At the transition-state theory on r2SCAN+rVV10 level, the reaction MoOF4 → MoOF3* + F* at a full inhibitor layer of (dimethylamino)trimethylsilane (bound by SiMe3(NMe2) + H* → SiC3H9* + C2H7N; 2.8 per nm²), less one molecule per cell, on a-SiO$_{2}$ with an OH site density of 4.1 sites/nm² (1.45 nm² surface unit cell, gas-phase pressure of 10 Pa) (remark: not checked against measurements; an unconfirmed saddle; one patch of a glass that a learned potential made; the product can fall back, so it assumes a further step that takes 1 s; the slab has a lower form; with estimated vibrations) shows a lg(r$_{net}$ / s⁻¹) per site, competing pathways excluded, T = 250 °C of -6.0, a lg(r$_{net}$ / s⁻¹) per site, competing pathways excluded, T = 400 °C of -7.8 and a lg(r$_{net}$ / s⁻¹) per site, competing pathways excluded, T = 550 °C of -8.9.